DFT results

[r2SCAN] RhAl (CsCl prototype), Σ3 (112)[1-10] symmetric tilt grain boundary, S on Al site, solute on the most highly compressed Al site, 0.87 nm² of boundary per solute atom (remark: not checked against measurements): energy change on moving the solute from a substitutional site in bulk RhAl to the segregation site = -0.61 eV